BiIn₂O₈Sb in #71; RPA@r2SCAN; enthalpy of mixing ΔH_mix from the Cmmm end members InBiO₄ and InSbO₄ 2.48 meV per atom
La₃NbO₇ in #63, Ca_La center (4-fold site), Ca doping level: 8.33%; DFT-PBEsol (remark: doubtful: the moment doesn't fit the electron count, so bands are partly filled on this k-mesh); total spin magnetic moment of the cell 0.743 Bohr magnetons; largest on-site spin moment 0.076 Bohr magnetons
CoCu₅Pt₃ in #42; MACE-MPA-0 (machine-learned potential); bulk modulus 166 GPa
CoHf₂Ni₆, thin (001)-oriented layer, ~12 Å thick, indexed on the ordered crystal's axes, outermost Ni replaced by Ru; TM; vacuum work function 5.14 eV
AsLa₄P₃Pd₂Pt₂ in #44; DFT-PBEsol; E_f -1.35 eV per atom
Hf₄InRh in #123, (110) surface, slab thickness = 6.8 Å; DFT (r2SCAN); surface energy 1.88 J/m2
PbSn2Te3 in Immm; SCAN+rVV10; computed bandgap 0.21 eV
Au₆Hf₂Ru in #12, (001) surface, slab thickness = 12.4 Å; hybrid DFT (HSE06) (remark: doubtful: it includes the strain energy of another functional's geometry); surface energy 1.46 J/m2
Hf2VS4Te2 in C2/m; r2SCAN+D3(BJ); magnetic moment 0.18 μB per atom
FeIn₂Y₆ in #189; hybrid DFT (HSE06); density of electronic states g(E) within roughly 0.4 eV on either side of the Fermi level 0.647 states/eV per atom; electron spin polarization in an energy window around E_F 17.06 %; largest on-site spin moment 2.733 Bohr magnetons
Pt₃S₂Se₃Te in #8, 2D sheet, 2 monolayers; rVV10 (remark: doubtful); EA 4.55 eV
Sr2Pb4O4BrCl3 in P1; r2SCAN+rVV10; calculated density 6.133 g cm⁻³; average distance from each atom to its closest neighbor 2.477 Å; a 6.946 Å; unit-cell edge length b 7.014 Å; c lattice constant 7.809 Å; average distance between Cl and its 2 nearest neighbours 2.874 Å
BGeNaO₄ in #82; DFT-PBEsol; computed minimum direct energy gap 4.821 eV
MoTi in #59; DFT-PBEsol; atomic volume 15.6 Å³/atom
AgAsS in #62; hybrid DFT (HSE06); computed largest gap near E_F 0.586 eV; computed HOMO-LUMO gap 0.586 eV
GeNi₃Rh₄ in #139; DFT (r2SCAN) (remark: doubtful); C44 133.6 GPa; Poisson's ratio (Hill) 0.354; longitudinal sound velocity v_l (polycrystalline) 5.442 km s⁻¹; transverse acoustic velocity v_T in polycrystalline form 2.586 km s⁻¹; Debye temperature (elastic) 371.0 K